Calculated properties

TlMnScBr6 (space group P-31c, No. 163); r2SCAN+U+rVV10; splitting between the top valence band and the next same-spin band: 0.28 eV
Zr3Ni2PtAl3 (space group P-62m, No. 189); r²SCAN; average volume of zirconium atoms by Bader partitioning: 14.6 Å3; average volume of nickel atoms by Bader partitioning: 22.8 Å3; average volume of platinum atoms by Bader partitioning: 31.8 Å3; average volume of aluminum atoms by Bader partitioning: 9.2 Å3
Sr2Pt4Ge3Si (space group P-4m2); r²SCAN; unscreened Drude ħω_p: 4.90 eV; minimum principal-axis bare plasma energy ħω_p,min: 2.78 eV; lowest plasmon energy: 13.07 eV; localized surface plasmon resonance quality factor −ε1/ε2 at 633 nm: 0.89; absorptance averaged over the solar spectrum in the opaque limit: 36 %; luminous transmittance T_lum for a 10 nm thin film: 40 %
Ti3Fe2 (space group P4/mmm, No. 123); r²SCAN; plasma frequency ωp: 3.14 eV; √⟨v_F²⟩: 3.04 ×10⁵ m/s; ρ·λ: 17.7 ×10⁻¹⁶ Ω m²; smallest intraband plasma frequency: 2.26 eV; maximum plasma energy ħω_p: 3.49 eV; figure of merit ρλ along the optimal transport axis: 14.3 ×10⁻¹⁶ Ω m²
YV2Al20 (space group Fd-3m); r²SCAN; average net Bader charge per Y atom: 1.48 e; average net Bader charge per V atom: -0.41 e; average net Bader charge per Al atom: -0.03 e
Zr4PtAu (space group P4/mcc); r²SCAN; real part of the dielectric function at 633 nm: -6.8; imaginary dielectric function ε2(633 nm): 19
FeRu5Al6 (space group Immm, No. 71); r²SCAN; E_f: -0.7 eV/atom
Ti6CuSe2 (space group P-62m, No. 189); r²SCAN; average volume of titanium atoms by Bader partitioning: 12.6 Å3; average volume of copper atoms by Bader partitioning: 19.9 Å3; average volume of selenium atoms by Bader partitioning: 23.1 Å3
Fe2AlSi (space group Pm-3m, No. 221); r²SCAN; net magnetization: 0.10 T; spin polarisation P(EF): -59 %
Mg2PaNpO8 (space group Cmmm, No. 65), 237Np Mössbauer spectroscopy; r²SCAN; Np Mössbauer shift δ (w.r.t. NpAl2): -80 mm/s
Pd3Ag2Sb2 (space group R-3m, No. 166); r²SCAN; plasma frequency ωp: 5.32 eV; √⟨v_F²⟩: 9.88 ×10⁵ m/s; ρ·λ: 17.7 ×10⁻¹⁶ Ω m²; smallest intraband plasma frequency: 2.44 eV; maximum plasma energy ħω_p: 6.28 eV; figure of merit ρλ along the optimal transport axis: 12.8 ×10⁻¹⁶ Ω m²
YTiRh2 (space group P4/mmm, No. 123); r²SCAN; color coordinate L*: 76; CIE a*: -3; b* value: 3; chroma in the CIE L*a*b* colour space: 5